Simulation summary

Task: estimate the r²SCAN result for a neutral Au vacancy (4-fold site) in Ba2Au3Sn4Ge (P-4m2) (30-atom cell, from the pure elements).
Answer: formation energy 1.0 eV

Task: estimate the MACE-MPA-0 (machine-learned potential) result for a Te_Pt^{0} center in trigonal Pt3SeTe5 (P31m) (27-atom supercell, referenced to the pure elements).
Answer: formation energy 1.8 eV

Q: What does PET-OMat-S (machine-learned potential) give for a La_i^{0} center in monoclinic Al9LaCa2 (C2/m) (36-atom supercell, referenced to the pure elements)?
A: The formation energy is 2.6 eV.

Task: estimate the revTPSS result for a V_Si^{0} center in tetragonal W2Si (I4/mcm) (24-atom supercell, Si-rich conditions) (remark: doubtful: it includes the strain energy of another functional's geometry).
Answer: formation energy 2.8 eV

Q: What does MS-B86bl give for a H_i^{0} center in tetragonal Au5PdCa8 (I-4) (28-atom supercell, referenced to the pure elements) (remark: doubtful: it includes the strain energy of another functional's geometry)?
A: The formation energy is -0.1 eV.

Q: What does r²SCAN give for a V_Al^{0} center (site 1 of 3) in trigonal Al3GaIn2As6 (P3m1) (36-atom supercell, referenced to the pure elements) (remark: doubtful)?
A: The formation energy is 3.5 eV.

Q: What does r2SCAN+D3(BJ) give for a neutral Te vacancy in Hf2Se3Te (Pm) (24-atom cell, from the pure elements)?
A: The formation energy is 3.0 eV.

Task: estimate the HSE result for a neutral O interstitial in Zr5In3 (P63/mcm) (32-atom cell, In-rich) (remark: doubtful: it includes the strain energy of another functional's geometry).
Answer: formation energy -5.5 eV

Task: estimate the GGA-PBEsol result for a neutral Pt vacancy (next to 6 Ca and 3 Sn) in CaPtSn (P31m) (27-atom cell, from the pure elements).
Answer: formation energy 1.7 eV

Q: What does HSE give for a V_Te^{0} center (site 4 of 5) in orthorhombic Cd4Mg2SeTe5 (Pmm2) (24-atom supercell, referenced to the pure elements) (remark: doubtful: it includes the strain energy of another functional's geometry)?
A: The formation energy is 3.1 eV.

Task: estimate the GGA-PBEsol result for a He_i^{0} center in cubic ReRb2Cl6 (Fm-3m) (36-atom supercell, referenced to the pure elements) (remark: not the ground state).
Answer: formation energy 0.3 eV

Q: What does GGA-PBEsol give for a neutral Ga vacancy (5-fold site) in Sr2MgGa3Sn4 (C222) (30-atom cell, from the pure elements)?
A: The formation energy is 0.1 eV.

Q: What does BEEF-vdW give for a Te_i^{0} center in monoclinic Hf3PTe3 (P2_1/m) (28-atom supercell, referenced to the pure elements) (remark: doubtful: it includes the strain energy of another functional's geometry)?
A: The formation energy is 3.6 eV.

Task: estimate the HSE result for a V_Cs^{0} center in orthorhombic InHg2CsTe4 (I222) (32-atom supercell, referenced to the pure elements) (remark: doubtful: it includes the strain energy of another functional's geometry).
Answer: formation energy 4.1 eV

Q: What does GGA-PBEsol give for a V_Bi^{0} center in tetragonal BiBa4Se2 (I4_1/amd) (28-atom supercell, referenced to the pure elements)?
A: The formation energy is 3.3 eV.

Task: estimate the HSE result for a Ga_Pd^{0} center (site 5 of 5) in tetragonal GaPd14V (P4/mmm) (32-atom supercell, referenced to the pure elements) (remark: doubtful: it includes the strain energy of another functional's geometry).
Answer: formation energy -2.3 eV

Task: estimate the HSE result for a Cd_i^{0} center in cubic cadmium polonide (F-43m) (32-atom supercell, Cd-rich conditions) (remark: doubtful: it includes the strain energy of another functional's geometry).
Answer: formation energy 1.2 eV

Task: estimate the SevenNet-0 (machine-learned potential) result for a V_In^{0} center (site 2 of 2) in trigonal In3La9C2 (P-3m1) (28-atom supercell, referenced to the pure elements).
Answer: formation energy 1.4 eV

Task: estimate the OFR2 result for a V_Zr^{0} center (17-fold site) in trigonal Zr5Sb3S (P-31m) (54-atom supercell, referenced to the pure elements) (remark: doubtful: it includes the strain energy of another functional's geometry).
Answer: formation energy 1.4 eV

Task: estimate the GGA-PBEsol result for a V_Al^{0} center in monoclinic Al2Cu3Au (C2/c) (48-atom supercell, referenced to the pure elements).
Answer: formation energy 1.6 eV

Task: estimate the r²SCAN result for a neutral Fe-on-Ti antisite (site 2 of 2) in Ti3FePd12 (P-6m2) (48-atom cell, from the pure elements).
Answer: formation energy 2.2 eV

Q: What does GGA-PBEsol give for a neutral Cs interstitial in Cs2PdSeTe (Imm2) (35-atom cell, from the pure elements)?
A: The formation energy is 1.2 eV.

Task: estimate the HSE result for a v_O^{0} center (next to 1 Nb and 1 W) in tetragonal W2NbVO10 (P4mm) (28-atom supercell, referenced to the pure elements) (remark: doubtful: it includes the strain energy of another functional's geometry).
Answer: formation energy 5.7 eV

Q: What does r²SCAN give for a V_P^{0} center (site 3 of 4) in rhombohedral InAu4P10 (R3m) (30-atom supercell, referenced to the pure elements)?
A: The formation energy is 1.3 eV.